Calculations on ordered In0.5Al0.5N (space group P3m1) (-1.5% [0001] uniaxial strain) with GW (G0W0 from PBE) yield a theoretical E_gap of 1.86 eV. Experimentally, In0.5Al0.5N (alloy, wurtzite, P63mc) has an optical gap of 2.56 eV (film, sputtered on sapphire, degenerate n-type 10^20-10^21 cm-3, Burstein-Moss shifted).
With PBE, we obtain for Ag2Pb (space group Fm-3m) an atomic volume of 25.5 A^3/atom.
Calculations on NiAs-type PtBi with SCAN (remark: doubtful) yield a density of states N(E) averaged over approximately EF ± 0.2 eV of 0.443 states/eV per atom.
Calculations on HgGeSb2 (space group R3m) (+1.6% [0001] uniaxial strain) with PBEsol yield a density of states N(E) averaged over approximately EF ± 0.2 eV of 0.335 states/eV per atom, a strain-induced change in total energy of 1.268 meV atom⁻¹ and a uniaxial stress σ (positive in tension) of 0.788 GPa.
Calculations on K2Fe4Zn2O7 (space group P42/mnm) with PBE+U yield a largest local spin magnetic moment μ_spin of 3.680 Bohr magnetons.
With HSE06@PBE, we obtain for Li2TaNbO6 (space group C2/m) (+1.2% uniaxial strain along [100]) a theoretical E_gap of 5.75 eV.
With PBE+D3(BJ), we obtain for cristobalite-type BPO4 (space group I-4) (-3% biaxial strain in the (001) plane, other dimensions held) a strain-induced change in total energy of 7.325 meV atom⁻¹ and a ⟨σ∥⟩ (tension positive) of -3.821 GPa.
With MACE-MPA-0 (machine-learned potential), we obtain for ZnSnN2 (space group R3m) an enthalpy of formation of 0.08 eV atom⁻¹.
Calculations on SnGe6Pb (space group P3m1) (+2.25% biaxial strain parallel to (0001)) with r2SCAN yield a density of states N(E) averaged over approximately EF ± 0.2 eV of 0.072 states/eV per atom and a ⟨σ∥⟩ (tension positive) of 2.700 GPa.
Calculations on YAlO3 (space group R-3c) with PW91 (remark: doubtful: it includes the strain energy of another functional's geometry) yield an enthalpy of formation of -3.34 eV atom⁻¹. In experiments on YAlO3 (perovskite, Pnma), the formation enthalpy is -1813.4 kJ/mol, or -3.7589 eV/atom (298 K).
With LAK, we obtain for Ba2ZrSnO6 (space group P4/mmm) (+3.6% biaxial strain parallel to (110)) an atomic volume of 15.6 A^3/atom.
Calculations on SnSc2Te4 (space group R-3m) with SevenNet-0 (machine-learned potential) (remark: doubtful: it includes the strain energy of another functional's geometry) yield an enthalpy of formation of -0.96 eV atom⁻¹.